{"compound": "a-HfO2/a-SiO2 interface with a nearby oxygen vacancy", "system": "interface 1, depth 5.5 Å into a-HfO2, 3 hafnium neighbors", "method": "HISS", "remark": "one site in one model; a lower structure may be missing; the same calculation in HSE06 missed its lab check", "transition level above valence band of amorphous HfO2 (+2/+1) [eV]": 4.26}
{"compound": "the reaction MoCp(CO)2(NO)(g) + 3/4 chd(g) → Mo(s) + 3/4 C6H6(g) + CpH(g) + 3/2 CO2(g) + 1/2 HCN(g) + 1/4 N2(g)", "system": "chd: 1,3-cyclohexadiene", "method": "optB88-vdW//rev-vdW-DF2", "remark": "this method missed its lab check, putting depositions too far uphill", "electronic reaction energy [eV]": -0.87, "reaction free energy with each gas at 1 bar (200 °C) [eV]": -2.36, "reaction free energy with each gas at 1 bar (300 °C) [eV]": -2.65, "reaction free energy with each gas at 1 bar (400 °C) [eV]": -2.93}
{"compound": "amorphous indium gallium zinc oxide with an atomic ratio of In:Ga:Zn = 1:3:6", "system": "O atom (bonded to 1 Ga and 3 Zn; 3.73 Å from the defect) at an O vacancy (charge +2; the missing O was bonded to 1 Ga and 3 Zn; nearest metals Zn at 2.1 Å, Ga at 2.3 Å, Zn at 2.5 Å, Zn at 2.6 Å and Zn at 3.1 Å)", "method": "LAK on r2SCAN geometries", "remark": "such values missed their lab check; a learned potential made the glass; includes a lasting rearrangement of the glass", "quadrupole coupling C_Q of ¹⁷O [MHz]": 4.64}
{"compound": "O vacancy near the interface between amorphous Al2O3 and bixbyite In2O3(001), Al2O3 on top", "system": "0.1 Å into the bixbyite In2O3 from interface 2, total charge 0, reaction: the O vacancy + H2 → 2 H on its cations", "method": "r2SCAN+rVV10", "remark": "one path at one site in one model; may include a change elsewhere in the stack; more than one step, with one saddle converged; not checked against measurements", "energy of the transition state relative to the neutral site alone and H2 in the gas [eV]": 1.71}
{"compound": "amorphous In-Zn-O with In:Zn = 1:5", "system": "O atom (bonded to 4 Zn; 2.95 Å from the defect) at interstitial H (charge +1; as a hydroxyl; nearest metals Zn at 2.3 Å, Zn at 2.4 Å, Zn at 2.4 Å, Zn at 2.5 Å and Zn at 2.9 Å)", "method": "HSE06 on r2SCAN geometries", "remark": "such values missed their lab check; a learned potential made the glass; includes a lasting rearrangement of the glass", "quadrupole coupling C_Q of ¹⁷O [MHz]": 2.58}
{"compound": "Si30C10O55H30 model of organosilicate glass (SiCOH) with a methyl-to-silicon ratio of 1:3", "system": "reaction Si-CH3 + NH3 → Si-NH2 + CH4 of one molecule with one Si-CH3 bond, saddle-point configuration for scission of one 1.83 Å bond selected as typical, 3 O and 1 C on the attacked Si, 3 H and 1 Si on the outgoing C, whose other bonds start at 110°, 111° and 111° to it", "method": "r2SCAN+rVV10", "remark": "the glass is a bond-switching model", "imaginary wavenumber with the rest of the glass held still [cm-1]": 1286, "distance from the attacked Si to the leaving C [Å]": 2.24, "distance from the attacked Si to the molecule's N [Å]": 1.87, "distance from the molecule's N to the transferred H [Å]": 1.35, "distance from the leaving C to the transferred H [Å]": 1.34}
{"compound": "O vacancy with added H near the amorphous SiO2/amorphous InGaZnO4 interface", "system": "0.7 Å from interface 2 on the amorphous InGaZnO4 side", "method": "HSE06", "remark": "one site in one model; one charge is only metastable; the glass itself may hold the carrier; the passivant doesn't stay bonded at the defect; includes a wider rearrangement of the stack; its depth differs with its charge; this method missed its lab check", "transition level above valence band of amorphous InGaZnO4 (+3/+1) [eV]": 2.88}
{"compound": "gas-phase dissociative electron attachment e⁻ + GeH2Et → GeH2 + C2H5⁻", "method": "B2GP-PLYP-D3(BJ)//ωB97X-D3(BJ)", "remark": "not checked against measurements", "thermochemical threshold energy at 0 K [eV]": 2.36}
{"compound": "Si(100)-(2×1) with coadsorbed OH and H (one pair per dimer, all OH along one edge of the dimer row)", "system": "band of the bend of SiH bonded to three Si (2 modes per cell) at the reacting site before the step O-H* + HfCl4 → O-HfCl3* + HCl, cell covering 1.2 square nanometres", "method": "PBEsol", "remark": "not checked against measurements", "infrared intensity (per cell, field normal to the surface) [km/mol]": 0.1}
{"compound": "CH2C(CH2)CH2O* + O* -> CH2C(CH2)CHO* + OH* on Ru (0001)", "method": "rev-vdW-DF2", "remark": "this method missed its lab check", "activation barrier from the separately adsorbed reactants [eV]": 1.56}
{"compound": "Ti-doped wurtzite Al0.75Sc0.25N with Ti on 18.8% of cation sites and charge-compensating vacancies on 6.25% of cation sites", "system": "zero stress, one Al24Sc12Ti9N48 special quasirandom structure (SQS), single-domain", "method": "r2SCAN", "remark": "not checked against measurements", "piezoelectric constant e33 [C/m²]": 3.34, "piezoelectric constant e31 [C/m²]": -0.45, "piezoelectric constant e15 [C/m²]": -0.10, "piezoelectric constant e31,f of a clamped film [C/m²]": -3.54}
{"compound": "polar orthorhombic (Pca21) HfO2 with Ti on 12.5% of the cation sites", "system": "(111) film at 0% biaxial strain, one quasi-random Hf28Ti4O64 cell", "method": "r2SCAN+rVV10", "remark": "not checked against measurements", "lattice constant a [Å]": 5.216, "lattice constant b [Å]": 4.973, "lattice constant c [Å]": 5.015}
{"compound": "monoclinic HfO2", "space_group": "P21/c", "system": "As on O's site, threefold O site, charge -1, As relaxed off the site", "method": "HSE06", "on-site force constant of As (softest direction) [eV/Å²]": 10.2, "on-site force constant of As (intermediate direction) [eV/Å²]": 12.6, "on-site force constant of As (stiffest direction) [eV/Å²]": 32.4}
{"compound": "titanium diboride", "space_group": "P6/mmm, hexagonal", "system": "dissolved Si, rich limits from the elemental reference phases or the onset of spontaneous vacancy formation, neglecting secondary compound phases", "method": "r2SCAN", "remark": "not checked against measurements; may not be converged with the cell's size; this route is in doubt", "equilibrium activation energy of diffusion as an interstitial, from its most stable site (Ti-rich) [eV]": 10.22, "equilibrium activation energy of diffusion as an interstitial, from its most stable site (B-rich) [eV]": 8.71}
{"compound": "clean RuAl(110)", "system": "Ti atom (bonded to 4 Br, and to Ru of the surface) of intact adsorbed TiBr4, θ = 1.00 nm⁻²", "method": "RPBE ΔSCF on r2SCAN+rVV10 geometries", "remark": "not checked against measurements; partly dissociated, with a bond stretched by over 18%; at best metastable, as a reacted form is lower; less sure for a transition metal in a compound", "core-level Ti 2p3/2 binding-energy shift (relative to Ti bonded to 4 Br in gaseous TiBr4, after adding the adsorbate-free surface's work function) [eV]": -4.58}
{"compound": "hydroxylated monoclinic ZrO2(001), with 7.5 bridging OH per nm²", "system": "surface O atom (bonded to H and 2 Zr, and to Mo of the adsorbate; 0.1 Å above the adsorbate-free surface's top heavy atom) beside the adsorbed product of the step O-H* + MoO2Cl2 → O-MoO2Cl* + HCl, coverage 0.93 per nm²", "method": "r2SCAN on r2SCAN+rVV10 geometries", "remark": "the product may have lower forms", "Bader charge of O (ground state) [e]": -1.36, "Bader charge of O (with the core hole, counting its charge) [e]": -0.87}
{"compound": "single Bi atom on unsupported graphene with a six-carbon hole (one ring) functionalized with F, one per rim atom on all 6 rim atoms", "method": "RPBE on r2SCAN+rVV10 geometries", "remark": "the same calculation in r2SCAN+rVV10 missed its lab check; a lower state that displaces an atom of the sheet isn't counted; a site away from the opening is lower", "binding energy (at its deepest site, against the free atom, positive if bound) [eV]": -0.05, "energy relative to an adatom on the pristine sheet (at its deepest site) [eV]": -0.06}
{"compound": "amorphous indium gallium zinc oxide with an atomic ratio of In:Ga:Zn = 2:1:2", "system": "O atom (bonded to 3 In at 2.11 to 2.15 Å), pristine structure from quench run 1", "method": "r2SCAN with semicore states", "remark": "such values missed their lab check; a learned potential made the glass", "quadrupole coupling C_Q of ¹⁷O [MHz]": 4.27}
{"compound": "SnLi", "space_group": "P2/m, monoclinic", "system": "at the r2SCAN equilibrium geometry, lattice constants ordered b < a < c", "method": "PBEsol + Boltzmann transport with a constant relaxation time", "remark": "the same calculation in r2SCAN missed its lab check on Hall coefficients for a constant mean free path; so anisotropic that a polycrystal's value can lie far from the mean", "ordinary weak-field Hall coefficient at 295 K (negative if electron-like) (averaged over directions) [×10⁻¹⁰ m³/C]": 0.627}
{"compound": "Sc- and P-codoped o-HfO2 (Pca2₁), Sc at 9.38% and P at 9.38% of the cation sublattice", "system": "zero external stress, one Hf26Sc3P3O64 SQS supercell, one domain, index 1 for the long axis and 3 for the polar axis, pointing along P relative to fluorite", "method": "PBEsol", "remark": "not checked against measurements; functionals disagree widely", "piezoelectric constant e33 [C/m²]": -0.49}
{"compound": "clean MgO(100)", "system": "surface Mg atom (bonded to 4 O, and to 2 F of the adsorbate; 0.2 Å above the adsorbate-free surface's top heavy atom) beside reacted F2 (split into 2 × F (on Mg)), θ = 0.71 nm⁻²", "method": "HSE06 ΔSCF on r2SCAN+rVV10 geometries", "remark": "its lab check passed, but had no case like this; other products may be lower", "core-level Mg 2p3/2 binding-energy shift (relative to the substrate's own line) [eV]": 1.06}
{"compound": "Cl on O's site in amorphous Ga2O3", "system": "at an O site originally bonded to Ga at 1.81 Å, Ga at 1.89 Å, Ga at 1.90 Å", "method": "HSE06", "remark": "a learned potential made the glass; not checked against measurements; one site in one model; the ion has left its site, so it's more like an interstitial near a neutral vacancy", "transition level below conduction band (+1/-1) [eV]": 0.32}
{"compound": "β-Si3N4(0001) surface with 6.0 NH2 and 6.0 NH groups per nm²", "system": "surface N atom (bonded to 2 H and Si, and to Hf of the adsorbate; donating an H bond to N; level with the adsorbate-free surface's top heavy atom; one of 3 alike) beside the adsorbed product of the step N-H* + HfCl4 → N-HfCl3* + HCl, θ = 0.67 nm⁻²", "method": "r2SCAN ΔSCF on r2SCAN+rVV10 geometries", "remark": "its lab check passed, but had no case like this; the product may have lower forms", "core-level N 1s binding energy (from the vacuum level of the adsorbate-free surface, calibrated to one measured line) [eV]": 402.24, "core-level N 1s binding-energy shift (relative to the substrate's own line) [eV]": 1.82, "initial-state part of the N 1s shift (relative to the substrate's own line) [eV]": 1.16, "final-state (screening) part of the N 1s shift (relative to the substrate's own line) [eV]": 0.66}
{"compound": "gas-phase reaction PdMe2(PMe3)2 → PdMe2(PMe3) + PMe3", "method": "a collision-limit estimate on PBE0-D3(BJ)", "remark": "not checked against measurements", "log10 of an upper bound on the high-pressure rate constant in s⁻¹ (200 °C)": 4.1, "log10 of an upper bound on the high-pressure rate constant in s⁻¹ (300 °C)": 6.9, "log10 of an upper bound on the high-pressure rate constant in s⁻¹ (400 °C)": 8.8}
{"compound": "gaseous AuMe2", "system": "name: dimethylgold", "method": "PBE0-D3(BJ)//ωB97X-D3(BJ)", "remark": "not checked against measurements", "vertical ionization energy [eV]": 8.38, "adiabatic ionization energy [eV]": 7.40, "vertical electron affinity [eV]": 1.59, "adiabatic electron affinity [eV]": 2.55, "anion vertical detachment energy [eV]": 3.20}
{"compound": "gas-phase dissociative ionization e⁻ + SnH2Me2 → SnH2Me⁺ + CH3 + 2 e⁻", "method": "r2SCAN-D4//ωB97X-D3(BJ)", "remark": "not checked against measurements", "thermochemical threshold energy at 0 K [eV]": 9.89}
{"compound": "amorphous indium gallium zinc oxide with an atomic ratio of In:Ga:Zn = 2:1:1", "system": "Zn atom (bonded to 5 O; 3.45 Å from the defect) at interstitial H (charge -1; as H on metal; nearest metals Zn at 1.6 Å, Ga at 1.8 Å, In at 3.0 Å, In at 3.2 Å and Zn at 3.3 Å)", "method": "r2SCAN", "remark": "such values missed their lab check; a learned potential made the glass; usually not the lowest form at this charge", "quadrupole coupling C_Q of ⁶⁷Zn [MHz]": -23.6, "field-gradient asymmetry η": 0.35}
{"compound": "a-SiO2 with an OH site density of 4.1 sites/nm²", "system": "reaction O-[C3H9Si]* + Mo(NMe2)4 → O-Mo(NMe2)3* + [C3H9Si]NMe2 (Mo(NMe2)4 = tetrakis(dimethylamido)molybdenum) at a full inhibitor layer of (dimethylamino)trimethylsilane (bound by SiMe3(NMe2) + H* → SiC3H9* + C2H7N; 2.8 per nm²), less one molecule per cell,, cell footprint 1.45 nm²", "method": "rev-vdW-DF2//r2SCAN+rVV10", "remark": "not checked against measurements; one patch of a glass that a learned potential made; the slab has a lower form", "reaction energy (from the separated reactants to the adsorbed products) [eV]": 1.35}
{"compound": "gas-phase reaction Sb(NMe2)2 → Sb(NMe2) + NMe2", "method": "PBE0-D3(BJ)", "Sb-N distance to the leaving ligand in the reactant [Å]": 2.022, "total Wiberg-Mayer bond order to the leaving ligand": 0.93, "relaxed force constant of the bond that breaks [N/m]": 253, "Bader charge on the leaving ligand in the reactant [e]": -0.51, "electronic dissociation energy to unrelaxed fragments [kJ/mol]": 214}
{"compound": "3C-silicon carbide", "system": "point defect Sn(C), uncharged defects at 1E20/cm3, 300 K, relaxation-time approx.", "method": "r2SCAN + T-matrix and Boltzmann transport", "remark": "this method missed its lab check; may not be converged in the phonon mesh", "phonon frequency (below which 50% of the heat is carried) [THz]": 2.1, "phonon mean free path (below which 50% of the heat is carried) [nm]": 1400}
{"compound": "thermal ALD of Ni2Si on Ni-terminated δ-Ni2Si(100) (axes b < a < c) from Ni(CH2CHCH2)Cp, then Si3H8", "system": "doses: 10 Pa for 2 s then 100 Pa for 10 s, with 5 s purges", "method": "a mean-field microkinetic model on optB88-vdW//rev-vdW-DF2 (worse than guessing on published processes)", "remark": "this model missed its lab check; growth from the precursor alone may be false; the precursor already loosens a ligand as it lands; the model has no sink for the precursor's carbon, so any that stays limits growth; saturation is unsure, as dense layers rebuild the surface; no growth of Ni2Si, with solid C favoured; that may be false, as this functional puts deposition too far uphill", "net Ni growth per cycle (100 °C) [atoms/nm²]": 0.00, "net Si growth per cycle (100 °C) [atoms/nm²]": 0.00, "net Ni growth per cycle (200 °C) [atoms/nm²]": 0.00, "net Si growth per cycle (200 °C) [atoms/nm²]": 0.00, "net Ni growth per cycle (300 °C) [atoms/nm²]": 0.00, "net Si growth per cycle (300 °C) [atoms/nm²]": 0.00}
{"compound": "O3 adsorbed on CH2CHCH2-precovered Rh(111) with 3.0 CH2CHCH2 per nm²", "system": "1.01 nm² of surface per periodic cell", "method": "rev-vdW-DF2", "remark": "this method missed its lab check on clean surfaces; includes a transfer of charge that depends on the cell, and is probably overstated; an adsorbed state may be short-lived; only a state on top of the layer, and a chemisorbed one may have been missed; it may split as it lands", "adsorption energy (negative if bound) [eV]": -0.86}